DFT results

Calculations on [Fe(C2O4)2(H2O)2]⁻ in aqueous solution (octahedral, sextet, ligand bound by 4 carboxyl O; ligand, in any protonation state: oxalate) with B3LYP-D4/C-PCM with no outer waters yield a O-H bond length of the most positive H of 0.972 Å, a zero-point energy of 266.9 kJ/mol and a coordination number of Fe of 6.
Calculations on Mg on Hf's site next to a vacancy of O in HfZrO4 in Pc (polar orthorhombic phase, Hf and Zr in alternate (001) planes, charge 0, on the O site with 2 Hf at 2.04 to 2.13 Å and 1 Zr at 2.17 Å, atom: O with 2 Zr at 2.09 to 2.22 Å, 1 Mg at 2.12 Å and 1 Hf at 2.15 Å, 2.1 Å from the defect) with HSE06 ΔSCF on r²SCAN geometries (remark: such values missed their lab check) yield a core-level O 1s binding-energy shift (relative to the same site in the perfect crystal) of -0.47 eV and a core-level O 1s binding-energy shift (relative to the mean over O's sites in the perfect crystal) of -0.23 eV.
Calculations on an In atom (with a share of the trapped electrons; neighbours O at 2.13, 2.26, 2.32, 2.33 and 2.60 Å; nearest metal In at 2.93 Å; 2.01 Å from the defect) at an O vacancy holding one H (charge -1; as H on metal; the missing O was bonded to 2 In, 1 Ga and 1 Zn; nearest metals In at 1.6 Å, In at 2.0 Å, Zn at 2.2 Å, Ga at 3.3 Å and Ga at 3.4 Å) in amorphous InGaZnO4 with LAK on r²SCAN geometries (remark: such values missed their lab check, which had only other elements; a learned potential made the glass; metals trap two of the electrons, and in HSE06 such forms are almost never as stable as charge +1) yield a quadrupole coupling C_Q of ¹¹⁵In of -286 MHz and a field-gradient asymmetry η of 0.78.
With r²SCAN, we obtain for the Ga2S3 analogue of monolayer α-In2Se3 (with +4% strain applied biaxially, polarization flipped uniformly at constant lattice parameters) (remark: not checked against measurements; rough) a barrier out of a deeper well on the path of 29 meV per 5-atom cell.
With r²SCAN, we obtain for O vacancy in the vicinity of the a-SiO2/a-Al2O3 interface (4.4 Å deep in the a-Al2O3 layer measured from interface 1, bonded to 3 Al) (remark: one site in one model; shallow levels aren't counted; a lower structure may be missing) a stable charge with the Fermi level at the VBM of amorphous Al2O3 of 2 e and a stable charge with the Fermi level at the CBM of amorphous Al2O3 of 0.00 e.
Calculations on an isolated system of one neutral scandium atom and one neutral rhodium atom (lowest state found, V(r)/(Z_1Z_2e²/4πε_0r)) with scalar-relativistic r²SCAN (remark: not checked against measurements) yield a screening function (1.2 Å apart) of 0.00304, a screening function (1.3 Å apart) of 0.00174, a screening function (1.4 Å apart) of 0.000827, a screening function (1.5 Å apart) of 0.000208, a screening function (1.6 Å apart) of -0.000200 and a screening function (1.8 Å apart) of -0.000619.
With r²SCAN, we obtain for substitutional N at the O site in a-InGaZnO with In:Ga:Zn = 1:3:2 (O site, d(Ga–O) = 1.85, 1.87, 1.89 Å in the defect-free cell) (remark: a learned potential made the glass; not checked against measurements, and a related check on crystals missed; one site in one model) a reaction energy of filling the O vacancy (negative if favourable) (from ½N2, charge 0 when empty and -1 when filled, Fermi level at the conduction band minimum) of -1.14 eV and a reaction energy of filling the O vacancy (negative if favourable) (from ½N2, charge +2 when empty and -1 when filled, Fermi level at the conduction band minimum) of -0.49 eV.
With DD-r²SCAN, we obtain for the P–vacancy complex (PSi–VO) in alpha-quartz silicon dioxide (net magnetization 1 μB (q = 0), 0 μB (q = -1), metastable geometry for q = -1) a mass-weighted displacement ΔQ between the charge states (0/-1) of 3.05 amu^½ Å and a largest displacement of an atom between the charge states (0/-1) of 0.35 Å.
Calculations on the band of the antisymmetric Si-H stretch of SiH3 bonded to Ge (2 modes per cell) at the reacting site after the step SiH4(g) → SiH3* + H* (at the two atoms of one dimer (bare Ge and bare Ge)) on otherwise hydrogen-saturated 2×1 silicon (001) surface (in-plane cell area of 2.4 nm²) with GGA-PBEsol (remark: the product may have lower forms) yield a mean length of the stretching bonds of 1.499 Å.
Calculations on CH2CNC on Rh(111) with rev-vdW-DF2 yield a shortest bond from adsorbate C to surface Rh of 1.95 Å, a shortest bond from adsorbate N to surface Rh of 2.23 Å, a longest C-N bond length within the adsorbate of 1.39 Å, a C-C bond length within the adsorbate of 1.45 Å and a C-H bond length within the adsorbate of 1.10 Å.
Calculations on the reaction [C2F3O2]* + HfCl4 → Cl* + [C2F3O2]HfCl3* at a full inhibitor layer of CF3COOH (bound by CF3COOH + OH* → C2O2F3* + H2O; 4.2 per nm²), less one molecule per cell, on amorphous HfO2 surface with an OH density of 6.7 nm⁻² (A = 1.19 nm² per cell) with optB88-vdW//r²SCAN+rVV10 (remark: not checked against measurements; an unconfirmed saddle; one patch of a glass that a learned potential made) yield a transition-state energy (relative to the separated reactants) of -0.11 eV and an activation barrier (from the adsorbed state) of 0.71 eV.
With CCSD(T)//ωB97X-D3(BJ), we obtain for the gas-phase dissociative ionization e⁻ + MeSO3H → CH2SO2OH⁺ (as loosely held pieces) + H + 2 e⁻ (parent molecule: methanesulfonic acid) (remark: not checked against measurements; DFT may falsely share the charge between the ion's pieces) a thermochemical threshold energy at 0 K of 11.20 eV.
With optB88-vdW//rev-vdW-DF2, we obtain for an adlayer of atomic Rh on Al/Rh-terminated RhAl(110) (1.01 nm² cell) (remark: not checked against measurements) a mean formation energy per adsorbate (1.0 per nm², against Rh(s)) of 0.93 eV and a mean formation energy per adsorbate (15.8 per nm², against Rh(s)) of 0.23 eV.
With ωB97M-V//ωB97X-D3(BJ), we obtain for the gas-phase dissociation SnMe3Et⁺ → SnMe2Et + CH3⁺ (remark: not checked against measurements) a dissociation energy at 0 K of 4.60 eV.
Calculations on one NO molecule in BPSG (Si28B6P4O75 model, Si:B:P = 14:3:2) with r²SCAN on r²SCAN+rVV10 geometries (remark: not checked against measurements; the glass is a bond-switching model; the search can miss sites where the gas takes an electron or reacts) yield a solution energy at the lowest site (from the free gas, negative if bound, median over 5 cells) of -0.14 eV.
Calculations on the initial uptake of bis(cyclopentadienyl)dihydridomolybdenum after the inhibitor bis(dimethylamino)dimethylsilane (100 Pa; a layer with a one-molecule gap in each cell wherever it stays) on clean Mo(110) vs. amorphous SiO2 with 4.1 OH/nm² (at 10 Pa precursor) with transition-state theory on rev-vdW-DF2//r²SCAN+rVV10 (no better than guessing on published processes) (remark: this method missed its lab check on sticking probabilities; first steps on ideal surfaces, not a film's selectivity; one patch of a glass that a learned potential made; the slab has a lower form; this approach missed its lab check on selectivity; uptake on Mo(110) may be too high; uptake on SiO2 is rough) yield a log10 of the uptake rate on Mo(110) over that on SiO2 (150 °C) of 28.3 and a log10 of the uptake rate on Mo(110) over that on SiO2 (250 °C) of 23.7.